Computed values

formula; case; theory; remark; adsorption energy (negative if bound) [eV]
SiH3N(CH3)2 adsorbed on Si-terminated IrSi(011) (axes b < a < c) precovered with 2.5 CH2CHCH2 per nm²; 1.57 nm² cell; RPBE//rev-vdW-DF2; "the same calculation in rev-vdW-DF2 missed its lab check on clean surfaces; the layer rearranges into a higher form than its reference, and a lower one may exist; it may split as it lands"; 1.34
hexafluorobutadiene adsorbed on bare GaAs(110); molecularly adsorbed at 0.74 per nm²; r2SCAN+rVV10; this method missed its lab check; -1.14